Simulation summary

| compound | space group | case | functional | result |
|---|---|---|---|---|
| T′-La2CuO4 | I4/mmm | -1% (001) biaxial strain | revTPSS | near-Fermi-level density of states (DOS, window half-width ≈ 0.2 eV) 0.107 states/eV per atom |
| GaAl3SbAs3 | Pmm2 | - | DFT-LDA | ΔHf -0.37 eV atom⁻¹ |
| InGaS2 | Pmn21 | uniaxial strain ε = -0.8% along [010] | r²SCAN0 | theoretical smallest valence-to-conduction band gap at the same k-point 3.730 eV |
| SrAg2Te2 | P-3m1 | - | HISS+SOC | theoretical smallest valence-to-conduction band gap at the same k-point 1.817 eV; orientationally averaged effective hole mass (harmonic average) 0.246 m0 |